DFT results

TaMoIrCo5 (space group Amm2), (001) biaxial strain, ε = +2% by DFT-r2SCAN (remark: doubtful) → near-Fermi-level density of states (DOS, window half-width ≈ 0.2 eV) 0.698 states/eV per atom, spin polarization around the Fermi energy -14.74 %, largest single-site spin moment (m_max) 1.300 Bohr magnetons